Computed values

Formula	Case	Theory	Remark	Result
bare Ru(0001) slab	reaction Hf(NMe2)4 → C8H23HfN4* + H* (by C-H scission; Hf(NMe2)4 = tetrakis(dimethylamido)hafnium) at a full inhibitor layer of methanesulfonic acid (bound by MeSO3H → CH3SO3* + ½ H2; 5.7 per nm²), less one molecule per cell,, A = 1.57 nm² per cell	r2SCAN+rVV10	not checked against measurements; the inhibitors move aside, over an unknown barrier	transition-state energy (relative to the separated reactants) -0.60 eV; activation barrier (from the adsorbed state) 0.77 eV; shift of the transition-state energy by the inhibitor (inhibited less uninhibited surface, each at its best site) 2.97 eV
amorphous SiO2 with 4.1 OH per nm²	reaction O-H* + MoO2Cl2 → O-MoO2Cl* + HCl at a full inhibitor layer of ethanol (bound by EtOH + OH* → C2H5O* + H2O; 3.4 per nm²), 1.45 nm² cell	rev-vdW-DF2//r2SCAN+rVV10	not checked against measurements; one patch of a glass that a learned potential made; the slab has a lower form	transition-state energy (relative to the separated reactants) 0.77 eV; activation barrier (from the adsorbed state) 1.23 eV; reaction energy (from the separated reactants to the adsorbed products) 0.28 eV; reaction energy (from the separated reactants to the separated products) 0.15 eV
amorphous Al2O3 with 7.2 OH/nm²	reaction O-H* + AlMe3 → O-AlMe2* + CH4 (AlMe3 = trimethylaluminium) at a full inhibitor layer of (dimethylamino)trimethylsilane (bound by SiMe3(NMe2) + H* → SiC3H9* + C2H7N; 2.7 per nm²), less one molecule per cell,, A = 1.11 nm² per cell	r2SCAN+rVV10	not checked against measurements; one patch of a glass that a learned potential made; the slab has a lower form	transition-state energy (relative to the separated reactants) -1.63 eV; activation barrier (from the adsorbed state) 0.17 eV; shift of the transition-state energy by the inhibitor (inhibited less uninhibited surface, each at its best site) -0.10 eV; reaction energy (from the separated reactants to the adsorbed products) -3.66 eV; reaction energy (from the separated reactants to the separated products) -3.42 eV
amorphous Si3N4 with surface densities of 4.3 NH2 and 4.3 NH per nm²	reaction N-H* + Hf(OiPr)4 → N-Hf(OiPr)3* + iPrOH (Hf(OiPr)4 = tetraisopropoxohafnium) at a full inhibitor layer of acetic acid (bound by AcOH + NH2* → C2H3O2* + NH3; 4.3 per nm²), less one molecule per cell,, A = 1.16 nm² per cell	HSE06-D3(BJ)//r2SCAN+rVV10	not checked against measurements; its edge-sharing tetrahedra may be unusually reactive; one patch of a glass that a learned potential made; the slab has a lower form	transition-state energy (relative to the separated reactants) -0.07 eV; shift of the transition-state energy by the inhibitor (inhibited less uninhibited surface, each at its best site) 1.15 eV; reaction energy (from the separated reactants to the adsorbed products) -0.44 eV; reaction energy (from the separated reactants to the separated products) -0.48 eV